DFT results

formula & system & functional & remark & result \\
\hline
reaction MoO2(acac)2* → MoO2(CH3C(O)CC(CH3)O)(acac)* + H* on Mo(110) precovered with 24.0 B per nm² & 1.75 nm² cell, acac: acetylacetonate & rev-vdW-DF2 & this method missed its lab check on clean surfaces' barriers; the barrier may be too high, as the path starts above the reactants' lowest state; the search may have missed a lower arrangement of the layer & E$_{TS}$ relative to the gas-phase reactant -1.18 eV \\
the reaction Rh(EtCp)(chd)* → Rh(cyclo[C(CHCH3)CHCHCHCH])(chd)* + H* on Rh(111) precovered with 5.7 NH per nm² & 1.57 nm² cell, chd: 1,3-cyclohexadiene & optB88-vdW//rev-vdW-DF2 & the same calculation in rev-vdW-DF2 missed its lab check on clean surfaces' barriers; the barrier may be too high, as the path starts above the reactants' lowest state; any barrier to entering the layer is left out & E$_{TS}$ relative to the gas-phase reactant 0.27 eV \\
splitting of Ru(CO)$_5$* into Ru(CO)$_4$* and CO* on the (0001) face of ruthenium with preadsorbed hydrogen at 7.5 × 10¹⁴ cm⁻² & surface cell area 1.59 nm² & r²SCAN+rVV10//rev-vdW-DF2 & the same calculation in rev-vdW-DF2 missed its lab check on clean surfaces' barriers & E$_{TS}$ relative to the gas-phase reactant -4.84 eV; difference in gas-referenced transition-state energy between the covered and clean surfaces (covered − clean) 0.39 eV \\